{"compound": "FeCrZr", "space_group": "Amm2", "method": "DFT-r2SCAN", "remark": "metallic, and in good metals electrons carry most of the heat", "bulk over shear modulus": 1.76, "longitudinal sound speed [km/s]": 5.09, "transverse sound speed [km/s]": 2.90, "mean sound speed [km/s]": 3.22, "Debye temperature [K]": 383, "minimum lattice thermal conductivity [W/(m K)]": 0.97}
{"compound": "Pu₃AcK₄O₁₂", "space_group": "C2/m", "method": "r2SCAN+U", "net spin moment (with spin-orbit coupling) [μB per formula unit]": 6.64}
{"compound": "ZrRu3Ga2", "space_group": "P-3m1", "method": "DFT-r2SCAN", "shear modulus [GPa]": 94.0, "Young's modulus [GPa]": 246, "Poisson ratio": 0.31, "density [g/cm³]": 10, "hydrostatic bulk modulus [GPa]": 213, "universal anisotropy index": 0.10}
{"compound": "Sn₂Rh₂NbTa", "space_group": "Pm", "method": "DFT-r2SCAN", "nearest neighbours (Rh–Sn) [Å]": 2.66, "nearest neighbours (Ta–Rh) [Å]": 2.66, "nearest neighbours (Nb–Rh) [Å]": 2.67}
{"compound": "ScMn2Ge2", "space_group": "I4/mmm", "method": "DFT-r2SCAN", "formation energy [eV/atom]": -0.45}
{"compound": "Sc2Zr3Rh2", "space_group": "C2/m", "method": "DFT-r2SCAN", "mean Bader basin volume (Sc) [Å³]": 13.6, "mean Bader basin volume (Zr) [Å³]": 20.6, "mean Bader basin volume (Rh) [Å³]": 28.9}
{"compound": "PbFe2(AsO4)2(OH)2", "space_group": "C2/m", "method": "r2SCAN+U", "largest spin moment within a sphere [μB]": 3.99, "best other order less best altermagnet [meV per magnetic atom]": -3.5}
{"compound": "Al₈Cr₄Sc", "space_group": "I4/mmm", "method": "DFT-r2SCAN", "plasma frequency [eV]": 2.23, "rms Fermi velocity [×10⁵ m/s]": 2.98, "resistivity times mean free path [×10⁻¹⁶ Ω m²]": 31.5, "lowest plasma frequency [eV]": 1.59, "highest plasma frequency [eV]": 2.49, "resistivity times mean free path along best axis [×10⁻¹⁶ Ω m²]": 25.5}